Simulation summary

Crystal; Space group; Case; Functional; Remark; Result
the reaction SiH3OC(CF3)(CHC(CF3)(O))* → SiH2OC(CF3)(CHC(CF3)(O))* + H* on Rh(100); -; -; r2SCAN+rVV10//rev-vdW-DF2; not checked against measurements; reaction energy at infinite separation of the adsorbed species -1.30 eV
hexagonal La2O3; P-3m1; N on O's site next to N on O's site, charge +1, spin 1/2, on the O site with 6 La at a mean 2.73 Å and the O site with 4 La at a mean 2.39 Å, about Cs symmetry; PBEsol on HSE06 geometries; this charge is never the stable one; "net spin magnetization summed over all La sites 0.13 electrons; net spin magnetization summed over all N sites 0.80 electrons; net spin magnetization summed over all O sites 0.08 electrons"
reaction Co(tmeda)Cl2(g) + 5/3 Al(CH3)3(g) → CoAl(s) + 2/3 AlCl3(g) + 9/2 C2H4(g) + 2 HCN(g) + 11/2 H2(g); -; tmeda: tetramethylethylenediamine; rev-vdW-DF2; this method missed its lab check, putting depositions too far uphill; "electronic reaction energy ΔEr 5.30 eV; Gibbs free energy change at 200 °C for gaseous reactants and products each at 1 bar -2.38 eV; Gibbs free energy change at 300 °C for gaseous reactants and products each at 1 bar -3.68 eV; Gibbs free energy change at 400 °C for gaseous reactants and products each at 1 bar -4.99 eV"
decomposition of adsorbed CH3OH to adsorbed CH3 and adsorbed OH on Mo(110) with 8.9 preadsorbed Cl atoms per nm²; -; slab area 1.12 × 10⁻¹⁴ cm² per cell; optB88-vdW//rev-vdW-DF2; "not checked against measurements; the layer rearranges into a higher form than its reference, and a lower one may exist"; reaction energy at infinite separation of the adsorbed species -0.25 eV
argon at the coincidence-lattice interface of copper (111) with the nitrogen-terminated (111) face of TiN; -; Cu-site substitutional solute 0.8 Å off the interface plane, 1 solute per 0.66 nm², 4:3 surface-cell ratio, 30° in-plane rotation, TiN under -2.4% and -2.4% strain; r2SCAN; "not checked against measurements; an idealized interface, with no sites tried inside the TiN"; impurity segregation energy with respect to the substitutional position in bulk Cu (negative = attractive) -0.76 eV
elementary step CH3CH2OH* → CH3CH2O* + H* on the Ru(0001) surface precovered by 1.9 chd nm⁻²; -; 1.59 nm² cell, chd: 1,3-cyclohexadiene; optB88-vdW//rev-vdW-DF2; not checked against measurements; reaction energy at infinite separation of the adsorbed species -0.57 eV
amorphous oxide of In and Zn in the atomic ratio 5:1; -; "O atom (neighbours In at 2.10 Å (which has 5 O), In at 2.14 Å (5 O), In at 2.19 Å (5 O); 3.18 Å from the defect) at an O vacancy (charge +2; the missing O was bonded to 3 In; nearest metals In at 2.3 Å, In at 2.5 Å, In at 3.2 Å, In at 3.6 Å and In at 3.7 Å)"; r2SCAN; "not checked against measurements; a learned potential made the glass; includes a lasting rearrangement of the glass; without the cell's charged background, about 0.2 eV higher per unit of positive charge; with the core hole its sign may differ"; "initial-state O 1s core-level shift (CLS) from the mean O binding energy in the defect-free film 0.04 eV; O 1s binding energy shift in the initial-state approximation, relative to the same atom without the defect -0.50 eV"
aqueous HO2⁻ etching step that cleaves the Si-O bond of Si(CH3)2(OH)-OSi(OH)3 (low-k organosilicate cluster model) while keeping the O-O bond of HO2⁻; -; explicit solvation by 3 further H2O, 1 mol dm⁻³ etchant, by an associative mechanism; ωB97M-V/SMD//B3LYP-D4; this method missed its lab check; "gas-phase electronic energy term in the Gibbs free energy barrier ΔG‡ at 25 °C 71.8 kJ/mol; continuum solvation contribution to the Gibbs energy of activation at 25 °C -1.4 kJ/mol; ΔZPE term of the free-energy barrier ΔG‡ at 25 °C -6.0 kJ/mol; thermal enthalpy component of the free energy barrier at 25 °C 2.1 kJ/mol; entropy term (-TΔS) of the free energy barrier at 25 °C -4.6 kJ/mol"
amorphous Ga-Zn oxide (Ga:Zn = 1:1); -; "Ga atom (with a share of the trapped electrons; neighbours O at 1.90, 1.90 and 1.92 Å; nearest metal Zn at 2.34 Å; 1.37 Å from the defect) at an O vacancy (charge 0; the missing O was bonded to 2 Ga and 1 Zn; nearest metals Ga at 1.4 Å, Zn at 1.9 Å, Ga at 2.0 Å, Ga at 3.3 Å and Ga at 3.4 Å)"; r2SCAN; a learned potential made the glass; Δns in the atomic sphere relative to the same atom without the defect 0.12
magnesia; -; sulfur-on-oxygen substitution, charge +1, spin 1/2, about D2h symmetry, nucleus: Mg with 5 O at 1.94 to 2.14 Å and 1 S at 2.32 Å, 2.32 Å from the atom with the most spin, mean of 4 alike; PBEsol on HSE06 geometries; the isotropic part lacks core polarization; "isotropic HFCC of magnesium-25 0.89 MHz; anisotropic ²⁵Mg hyperfine coupling constant b (A∥ = a + 2b) -0.41 MHz"
the aqueous cleavage of the Si-O bond of Si(C6H5)(OH)2-OSiH3 (a cluster model of a low-k film or a silane's monolayer) by H3PO4; -; 3 further explicit waters, etchant at 1 mol/L, associative path; PBE0-D3(BJ)/SMD//B3LYP-D4; "this method missed its lab check; in ωB97M-V/SMD it lies below a neighboring minimum, so is no barrier from that side"; free energy of the Si–O bond-forming transition state TS1 relative to the isolated reactants at 25 °C 54.9 kJ/mol
electron-induced cleavage of a free Mo(C2H4)(CO)3 molecule into neutral Mo(C2H4)(CO)2, the CO⁺ fragment ion and 2 outgoing electrons; -; -; CCSD(T)//ωB97X-D3(BJ); not checked against measurements; thermochemical threshold at 0 K 15.83 eV
gas-phase formation of Sc(C2H5)3 and Zn(C2H5)Br from Sc(C2H5)2Br and Zn(C2H5)2 via ligand exchange; -; -; collision-limit rate theory on CCSD(T)//ωB97X-D3(BJ); "not checked against measurements; no saddle was found, and the real rate may be far lower"; "log10 of the upper-bound bimolecular rate constant in cm³/(molecule·s) at 100 °C (high-pressure limit) -19.8; log10 of the upper-bound bimolecular rate constant in cm³/(molecule·s) at 200 °C (high-pressure limit) -17.5; log10 of the upper-bound bimolecular rate constant in cm³/(molecule·s) at 300 °C (high-pressure limit) -16.0; log10 of the upper-bound bimolecular rate constant in cm³/(molecule·s) at 400 °C (high-pressure limit) -15.0"
β-Si3N4(0001) with 6.0 NH2 and 6.0 NH per nm²; -; "band of the twist of NH2 bonded to Hf and Si (the highest in wavenumber of 3 such; one mode per cell) at the reacting site after the step N-H* + HfBr4 → N-HfBr3* + HBr, 1.5 nm² cell"; r2SCAN+rVV10; "such values missed their lab check in r2SCAN+rVV10; the product may have lower forms"; harmonic wavenumber 951 1/cm
amorphous In-Ga-Zn oxide (In:Ga:Zn = 3:1:1); -; "In atom (neighbours O at 2.06, 2.07, 2.12, 2.12 and 2.40 Å; nearest metal Ga at 3.17 Å; 3.98 Å from the defect) at an O vacancy with one H 2.4 Å away (charge 0; as H on metal; the missing O was bonded to 3 In and 1 Ga; the metals nearest to the vacant site are Ga at 1.6 Å, In at 2.3 Å, In at 2.5 Å, In at 3.6 Å and Ga at 3.8 Å)"; r2SCAN; "a learned potential made the glass; it may ionize in a larger cell; this form is never the stable one in HSE06"; "local s spin magnetization inside the PAW sphere 0.005 electrons; p spin population ρp inside the atom's PAW sphere 0.003 electrons; atomic d spin population ρd within the PAW radius 0.000 electrons"
reaction AlH3(N(CH3)3)* → AlH2(N(CH3)3)* + H* on Al/Cu-terminated η2-CuAl(001) (axes b < c < a); -; -; harmonic transition-state theory on optB88-vdW//rev-vdW-DF2; the same calculation in rev-vdW-DF2 missed its lab check on barriers; "decadic logarithm of the forward rate coefficient in s⁻¹ at 200 °C 6.6; decadic logarithm of the forward rate coefficient in s⁻¹ at 300 °C 7.8; decadic logarithm of the forward rate coefficient in s⁻¹ at 400 °C 8.7; log10 kb (s⁻¹ per site, unit coverages) at 300 °C 9.0; log₁₀ of the surface reaction probability per collision from the gas phase at 300 °C 0.0"